First-principles data

- uncovered Rh(111) surface, reaction ZnEt2 → ZnEt* + Et* (dissociative adsorption), 0.99 nm² cell: r2SCAN+rVV10 (remark: this method missed its lab check on barriers; no saddle was found; r2SCAN+rVV10's magnetism here may be an artefact) activation barrier (from the start of the path) 0.00 eV
- Si(001) 2×1 surface without co-adsorbates, reaction AsH2* → AsH* + H* (decomposition of an adsorbed fragment; the group's H moves to a surface Si atom that is bonded to its site, and its As atom bonds to a surface Si atom that is bonded to its site) at neighbouring atoms of two dimers in one row (Si-AsH2 and Si-H), 2.36 nm² cell: RPBE//r2SCAN+rVV10 (remark: r2SCAN+rVV10 missed its lab check on barriers; a state with two lone dangling bonds may have a lower, spin-polarized form; the reference surface isn't in its lowest form) activation barrier 0.35 eV, reverse barrier 0.57 eV
- hydrogen-passivated Ge(100)-2×1 surface with one hydrogen atom on each dimer atom, etch step (*Ge)2(*GeH)GeH + HCl(g) → (*Ge)(*GeH)GeHCl + *GeH (HCl breaking the Ge-Ge back bond), 1.28 nm² cell: HSE06-D3(BJ)//r2SCAN+rVV10 with a ωB97M-V cluster correction (remark: r2SCAN+rVV10 missed its lab check on barriers; a lower path may exist) activation barrier (from the adsorbed state) 1.58 eV, transition-state energy (relative to the separated reactants) 1.37 eV, reverse barrier 1.23 eV, overall barrier (largest rise from any state to a later one) 1.58 eV
- otherwise H-covered Si(001)-2×1, reaction CH3* + H* → CH4(g) (recombinative desorption) at the two atoms of one dimer (Si-CH3 and Ge-H), 2.36 nm² cell: HSE06-D3(BJ)//r2SCAN+rVV10 (remark: r2SCAN+rVV10 missed its lab check on barriers; a higher saddle may lie on the way; other bonds change too; the surface rearranged as it relaxed) activation barrier 2.57 eV, reverse barrier (from the adsorbed products) 1.17 eV
- amorphous SiO2 surface bearing 4.1 OH groups per nm², reaction C4H10O3P* + H* → C4H10 + HO3P* at a full inhibitor layer of butylphosphonic acid (bound by BuPO3H2 + OH* → PC4H10O3* + H2O; 3.4 per nm²), 1.45 nm² cell: rev-vdW-DF2//r2SCAN+rVV10 (remark: r2SCAN+rVV10 missed its lab check on layers' densities and losses; one patch of a glass that a learned potential made; the slab has a lower form) activation barrier 3.17 eV
- amorphous Al2O3 with 7.2 OH per nm², reaction SiCl4 → SiCl3* + Cl*, 1.11 nm² cell: ωB97M-V//r2SCAN+rVV10 (remark: r2SCAN+rVV10 missed its lab check on barriers; a higher saddle may lie on the way; includes a surface proton's move; one patch of a glass that a learned potential made; other bonds change too; the slab has a lower form) activation barrier (from the adsorbed state) 0.13 eV
- amorphous InGaZnO4 with 6.9 OH groups per square nanometer, reaction O-H* + O-SiH3* → (O)2SiH2* + H2 (later ligand exchange; following O-H* + SiH3(NiPr2) → O-SiH3* + HNiPr2; the grafted Si is bonded to one O of the surface), 1.16 nm² cell: rev-vdW-DF2//r2SCAN+rVV10 (remark: r2SCAN+rVV10 missed its lab check on barriers; a higher saddle may lie on the way; may be largely strain; one patch of a glass that a learned potential made) activation barrier 1.18 eV, reverse barrier (from the adsorbed products) 1.90 eV
- amorphous HfO2 surface bearing 6.7 OH groups per nm², reaction tBuCOOH → O2CtBu* + H* (by O-H scission; tBuCOOH = pivalic acid), 1.19 nm² cell: ωB97M-V//r2SCAN+rVV10 (remark: r2SCAN+rVV10 missed its lab check on barriers; a lower path may exist; an unconfirmed saddle; one patch of a glass that a learned potential made; other bonds change too) activation barrier (from the adsorbed state) 0.22 eV, transition-state energy (relative to the separated reactants) -1.36 eV
- amorphous Si3N4 with 4.3 NH2 and 4.3 NH per nm², reaction N-H* + HfCp2Cl2 → N-Hf(C5H5)Cl2* + CpH (HfCp2Cl2 = dichlorobis(cyclopentadienyl)hafnium), 1.16 nm² cell: r2SCAN+rVV10 (remark: this method missed its lab check on barriers; a higher saddle may lie on the way; its edge-sharing tetrahedra may be unusually reactive; one patch of a glass that a learned potential made; the adsorbed and transition states count from slightly different forms of the surface; the slab has a lower form) activation barrier (from the adsorbed state) 1.79 eV
- a-Y2Si2O7, reaction Si-O + H2O → Si-OH + H-O of one molecule with one Si-O bond, at one 1.57 Å bond picked for a low transition state, with the attacked Si bonded to 4 O, and the leaving O to 1 Si and 1 Y at an angle of 139° to the bond: r2SCAN+rVV10 (remark: barely checked against measurements; a learned potential made the glass; other bonds change too; probably about 0.2 eV too low, to judge by coupled cluster on molecules; the search is unsure in glasses with a metal; the highest of 2 saddles; includes the molecule's move from another atom, where it may react more easily; the attacked bond doesn't fully break; a higher saddle may lie on the way) activation barrier (from the molecule's lowest state beside the bond) 1.07 eV
- amorphous WO3 surface bearing 4.1 OH groups per square nanometer, a model of the native oxide on W metal, reaction MoO2Br2 → MoO2Br* + Br*, 1.46 nm² cell: rev-vdW-DF2//r2SCAN+rVV10 (remark: r2SCAN+rVV10 missed its lab check on barriers; a lower path may exist; a structure isn't fully relaxed; one patch of a glass that a learned potential made; the saddle may be that of another motion) activation barrier (from the adsorbed state) 0.37 eV, transition-state energy (relative to the separated reactants) -0.22 eV
- HfF4(100) with one added HfF4 unit, ligand transfer F* + Al(CH3)3 → CH3* + AlF(CH3)2, which hands CH3 to the added Hf atom (originally bonded to 6 F), 1.52 nm² cell: r2SCAN+rVV10 (remark: this method missed its lab check on barriers; a lower path may exist) activation barrier (from the adsorbed state) 0.61 eV, transition-state energy (relative to the separated reactants) -0.87 eV, reverse barrier (from the adsorbed products) 0.89 eV, overall barrier (largest rise from any state to a later one, desorption included) 1.97 eV